Calculated properties

| formula | symmetry | system | method | remark | result |
|---|---|---|---|---|---|
| sodium orthovanadate (Na3VO4) | I-42m, #121 | Zr_V center, 1 in 4 | PBE0+D3(BJ) | - | theoretical energy gap between occupied and unoccupied states 0.000 eV; net spin magnetic moment per cell 1 μ_B; highest spin magnetic moment among all atomic sites 0.241 μ_B |
| D019 trititanium aluminide | - | Mn_Ti center, 1 in 18 | PBEsol | doubtful: the moment doesn't fit the electron count, so bands are partly filled on this k-mesh | theoretical energy gap between occupied and unoccupied states 0.000 eV |